Computed values

According to r²SCAN, copper dissolved at low concentration in cubic Laves phase TiCo₂ (remark: it replaces Ti) has a heat of solution at saturation of -0.10 eV and a change of volume of -3.2 Å³ per solute atom. At the r²SCAN level, a dilute Fe solute in La3V2N6 [I4/mmm] (remark: it replaces V) shows a heat of solution at saturation of 0.45 eV, a change of volume of 1.7 Å³ per solute atom and a solute moment of 3.2 μB.